First-principles data

Calculations on the S_Se defect in zinc-blende MgSe (space group F-43m, no. 216) (on 1 of 27 sublattice sites) with hybrid DFT (HSE06) yield a calculated maximum gap around the Fermi energy of 3.681 eV and a calculated energy gap between occupied and unoccupied states of 3.681 eV. In experiments on undoped MgSe (zinc blende, F-43m), the band gap is 4.05 eV (300 K).
With DFT (r2SCAN), we obtain for monoclinic Al5Ga2InAs8 (space group Cm, no. 8) a calculated maximum gap around the Fermi energy of 1.404 eV and a calculated energy gap between occupied and unoccupied states of 1.404 eV.
With DFT (r2SCAN), we obtain for a neutral Pb interstitial in Zr3PbO8 (space group I-42m) (24-atom cell) a calculated maximum gap around the Fermi energy of 1.598 eV and a calculated energy gap between occupied and unoccupied states of 1.598 eV.
With r²SCAN+D3(BJ)-ATM, we obtain for the Cu_Mg defect in tetragonal Cd3Mg2S4Te (space group I-4m2, no. 119) (x_Cu = 25%) a calculated maximum gap around the Fermi energy of 1.342 eV and a calculated energy gap between occupied and unoccupied states of 0.000 eV.
Calculations on cubic NbTa3K4O12 (space group Im-3m, no. 229) with DFT (r2SCAN) yield a calculated maximum gap around the Fermi energy of 2.414 eV and a calculated energy gap between occupied and unoccupied states of 2.414 eV.
Calculations on Cs3RbAg2Bi2 (space group Pm) with WC yield a calculated maximum gap around the Fermi energy of 0.683 eV and a calculated energy gap between occupied and unoccupied states of 0.683 eV.
With DD-RSH-CAM+SOC, we obtain for the neutral S_Te defect (site 1 of 5) in monoclinic Ge7S2Te5 (space group Cm, no. 8) (56 atoms per supercell) a calculated maximum gap around the Fermi energy of 0.616 eV and a calculated energy gap between occupied and unoccupied states of 0.616 eV.
Calculations on the Li_Mg defect in tetragonal MgAs2 (space group I4122, no. 98) (on 1 of 16 sublattice sites) with DFT-PBEsol yield a calculated maximum gap around the Fermi energy of 0.714 eV and a calculated energy gap between occupied and unoccupied states of 0.000 eV.
With HSE12+SOC, we obtain for BaCuN (space group P-1) a calculated maximum gap around the Fermi energy of 0.970 eV and a calculated energy gap between occupied and unoccupied states of 0.970 eV.
With MVS, we obtain for the Pt_Si defect in pyrochlore-type In2Si2O7 (on 1 of 8 sublattice sites) a calculated maximum gap around the Fermi energy of 2.946 eV and a calculated energy gap between occupied and unoccupied states of 2.946 eV.
With optB86b-vdW, we obtain for the Cd_As defect in hexagonal KAs4O6Br (space group P6/mmm, no. 191) (on 1 of 12 sublattice sites) a calculated maximum gap around the Fermi energy of 2.983 eV and a calculated energy gap between occupied and unoccupied states of 0.000 eV.
With mTASK, we obtain for the Sb_P defect (site 3 of 3) in monoclinic Al2Ga3P5 (space group C2, no. 5) (on 1 of 15 sublattice sites) a calculated maximum gap around the Fermi energy of 2.548 eV and a calculated energy gap between occupied and unoccupied states of 2.548 eV.
Calculations on Mg substituting for Li in Na2LiRhH6 (space group Fm-3m) (1 in 4) with DFT-PBEsol yield a calculated maximum gap around the Fermi energy of 1.667 eV and a calculated energy gap between occupied and unoccupied states of 0.000 eV.
Calculations on a vanadium dopant on a Nb site in tetragonal GaCo2Nb2Sb (space group I-42d, no. 122) (on 1 of 8 sublattice sites) with AM05 yield a calculated maximum gap around the Fermi energy of 0.585 eV and a calculated energy gap between occupied and unoccupied states of 0.585 eV.
With DFT-PBEsol, we obtain for the Pb_Ge defect in scheelite HfGeO4 (on 1 of 4 sublattice sites) a calculated maximum gap around the Fermi energy of 2.681 eV and a calculated energy gap between occupied and unoccupied states of 2.681 eV.
Calculations on the neutral Se_S defect (next to 1 Cd and 3 Mg) in triclinic Cd4MgS3Se2 (space group P1, no. 1) (30 atoms per supercell) with HISS yield a calculated maximum gap around the Fermi energy of 2.215 eV and a calculated energy gap between occupied and unoccupied states of 2.215 eV.
Calculations on the Sb_Te defect (site 3 of 4) in trigonal ZnCd2SeTe2 (space group P3m1, no. 156) (on 1 of 16 sublattice sites) with hybrid DFT (HSE06) yield a calculated maximum gap around the Fermi energy of 0.532 eV and a calculated energy gap between occupied and unoccupied states of 0.000 eV.
With hybrid DFT (HSE06), we obtain for monoclinic Si3Ge2Sn (space group Cm, no. 8) a calculated maximum gap around the Fermi energy of 0.488 eV and a calculated energy gap between occupied and unoccupied states of 0.488 eV.
With DFT (LDA), we obtain for the As_O defect (site 3 of 4) in mullite-type Al4Bi2O9 (on 1 of 18 sublattice sites) (remark: doubtful) a calculated maximum gap around the Fermi energy of 0.823 eV.
Calculations on orthorhombic SnPbSeTe (space group Pmm2, no. 25) with LC-ωPBE+SOC yield a calculated maximum gap around the Fermi energy of 2.748 eV and a calculated energy gap between occupied and unoccupied states of 2.748 eV.
With hybrid DFT (HSE06), we obtain for the Mg_Fe defect in cubic FeFr3F6 (space group Fm-3m, no. 225) (on 1 of 4 sublattice sites) a calculated maximum gap around the Fermi energy of 4.209 eV, a calculated energy gap between occupied and unoccupied states of 0.000 eV, a net spin magnetic moment per cell of 14 μB and a maximum local spin moment of 4.078 μB.
With hybrid DFT (HSE06), we obtain for the neutral Sc_Al defect (site 1 of 2) in orthorhombic Al2InSc2N5 (space group Imm2, no. 44) (50 atoms per supercell) a calculated maximum gap around the Fermi energy of 2.473 eV and a calculated energy gap between occupied and unoccupied states of 2.473 eV.
Calculations on the Zr_Sc defect (site 1 of 2) in monoclinic GaSc3Y2N6 (space group C2/m, no. 12) (x_Zr = 8.33%) with hybrid DFT (HSE06) yield a calculated maximum gap around the Fermi energy of 1.283 eV and a calculated energy gap between occupied and unoccupied states of 0.000 eV.
Calculations on a neutral Si-on-V antisite in MgVSiO5 (space group Cc) (32-atom cell) with MGGAC (remark: doubtful) yield a calculated maximum gap around the Fermi energy of 1.166 eV.